{"compound": "ordered Ge0.2Si0.8", "space_group": "No. 8", "system": "Al(Si) (site 6 of 8), 1 out of 24", "method": "DFT (LDA)", "remark": "doubtful: it includes the strain energy of another functional's geometry", "substitutional energy [eV]": 0.7}
{"compound": "AgAl2NiRu", "space_group": "No. 107", "system": "Ir(Ru), 1 out of 5", "method": "DFT-PBE", "substitutional energy [eV]": -0.8}
{"compound": "Co3Ni2Si10", "space_group": "No. 12", "system": "Al(Co) (site 2 of 2), 1 out of 6", "method": "DFT (r2SCAN)", "remark": "doubtful: it includes the strain energy of another functional's geometry", "substitutional energy [eV]": 3.5}
{"compound": "ordered GaP0.5As0.5", "space_group": "No. 6", "system": "Si(As) (site 1 of 3), 1 out of 6", "method": "DFT (r2SCAN)", "remark": "doubtful", "substitutional energy [eV]": 1.7}
{"compound": "ordered Hf0.5Zr0.5", "space_group": "No. 187", "system": "Nb(Zr), (0001)-oriented, in-plane biaxial strain of +2%, 1 of 18 sites doped", "method": "DFT-PBEsol", "substitutional energy [eV]": 0.7}
{"compound": "Cu2ZnSnSe4", "space_group": "I-42m", "system": "Br substituting for Se, 1 in 16", "method": "DFT-PBEsol", "substitutional energy [eV]": 0.2}
{"compound": "ZrSnSSe3", "space_group": "P3m1", "system": "Sb substituting for Sn, 1 in 4", "method": "rev-vdW-DF2", "substitutional energy [eV]": 0.6}
{"compound": "ordered SnS0.5Se1.5", "space_group": "No. 10", "system": "Br(S), 1 out of 4", "method": "PET-OMat-S+D3(BJ) (machine-learned potential)", "substitutional energy [eV]": -0.5}
{"compound": "B20 cobalt monosilicide", "system": "Cu(Co), 1 out of 16", "method": "MACE-MPA-0 (machine-learned potential)", "substitutional energy [eV]": 1.6}
{"compound": "ordered Hf0.25Ti0.75O2", "space_group": "No. 3", "system": "Nb(Ti) (site 2 of 3), 1 out of 6", "method": "DFT (r2SCAN)", "remark": "doubtful", "substitutional energy [eV]": 1.7}
{"compound": "hexagonal diamond tin", "system": "Sb(Sn), 1 out of 36", "method": "DFT-PBEsol", "substitutional energy [eV]": 0.5}
{"compound": "zinc-blende Si0.5Ge0.5", "system": "P(Si), 1 out of 16", "method": "SevenNet-l3i5 (machine-learned potential)", "substitutional energy [eV]": 0.2}
{"compound": "WTiSiGe", "space_group": "Pmm2", "system": "Mo substituting for W, 1 in 8", "method": "DFT-PBEsol", "substitutional energy [eV]": -0.4}
{"compound": "L11 PdPt", "space_group": "R-3m", "system": "Li substituting for Pd, 1 in 16", "method": "DFT (LDA)", "remark": "doubtful", "substitutional energy [eV]": -1.4}
{"compound": "t-zirconium dioxide", "system": "Y(Zr), 1 out of 8", "method": "DFT-PBE", "substitutional energy [eV]": 2.1}
{"compound": "molybdenum phosphide (MoP)", "space_group": "No. 187", "system": "Se(P), (0001)-oriented, in-plane biaxial strain of +2%, 1 of 18 sites doped", "method": "PET-MAD-S 1.6 (machine-learned potential)", "substitutional energy [eV]": 1.3}
{"compound": "A15 AlV3", "system": "Ga(Al), 1 out of 8", "method": "PET-OMat-S (machine-learned potential)", "substitutional energy [eV]": -0.1}
{"compound": "BIr6NbSc", "space_group": "No. 216", "system": "Sn(Nb), 1 out of 4", "method": "DFT-PBE", "substitutional energy [eV]": 1.4}
{"compound": "Ga2OSTe", "space_group": "Imm2", "system": "As substituting for Te (site 2 of 2), 1 in 6", "method": "PET-OMat-S (machine-learned potential)", "substitutional energy [eV]": 1.2}
{"compound": "AlGa2In3Sb6", "space_group": "No. 156", "system": "Pb(In) (site 3 of 3), 1 out of 9", "method": "PBE+D3(BJ)", "remark": "doubtful: it includes the strain energy of another functional's geometry", "substitutional energy [eV]": 0.8}
{"compound": "Al2GaInSb4", "space_group": "No. 6", "system": "Hg(Al) (site 1 of 2), 1 out of 8", "method": "DFT-PBEsol", "remark": "doubtful: it includes the strain energy of another functional's geometry", "substitutional energy [eV]": 0.7}
{"compound": "MgCu2-type Pt2Sr", "system": "Ga(Pt), 1 out of 16", "method": "PET-OMat-S (machine-learned potential)", "substitutional energy [eV]": 0.1}
{"compound": "As2GaIn4Sb3", "space_group": "No. 8", "system": "Pb(In) (site 3 of 4), 1 out of 12", "method": "DFT-PBEsol", "remark": "doubtful", "substitutional energy [eV]": 0.8}
{"compound": "CdPbSSe", "space_group": "No. 156", "system": "Ag(Cd), 1 out of 9", "method": "SevenNet-l3i5 (machine-learned potential)", "remark": "doubtful: it includes the strain energy of another functional's geometry", "substitutional energy [eV]": 1.0}
{"compound": "AlInNSb", "space_group": "No. 160", "system": "Ge(Sb), 1 out of 7", "method": "DFT-PBEsol", "substitutional energy [eV]": 0.0}
{"compound": "NbO5Ta", "space_group": "No. 6", "system": "W(Nb), 1 out of 4", "method": "TPSS", "remark": "doubtful: it includes the strain energy of another functional's geometry", "substitutional energy [eV]": 1.7}
{"compound": "Cl8CoLi6", "space_group": "No. 139", "system": "Zn(Li), 1 out of 12", "method": "PET-OMat-S (machine-learned potential)", "substitutional energy [eV]": 2.3}
{"compound": "InN4ScY2", "space_group": "No. 119", "system": "O(N) (next to 1 In, 2 Sc and 3 Y), 1 out of 16", "method": "DFT-PBE", "remark": "doubtful", "substitutional energy [eV]": -2.8}
{"compound": "Al2Pt3Zn3", "space_group": "No. 6", "system": "Si(Al) (12-fold site), 1 out of 8", "method": "DFT-PBEsol", "substitutional energy [eV]": 0.8}
{"compound": "HfN3TiZr", "space_group": "No. 5", "system": "O(N) (site 2 of 3), 1 out of 15", "method": "MACE-MPA-0 (machine-learned potential)", "substitutional energy [eV]": -1.6}
{"compound": "AsGa2InP2", "space_group": "No. 119", "system": "Ge(As), 1 out of 5", "method": "DFT-PBE", "substitutional energy [eV]": 1.4}
{"compound": "ordered Hf0.5Ti0.5S2", "space_group": "No. 65", "system": "substitutional vanadium on the hafnium site, 1 out of 4", "method": "DFT (r2SCAN)", "remark": "doubtful", "substitutional energy [eV]": 2.8}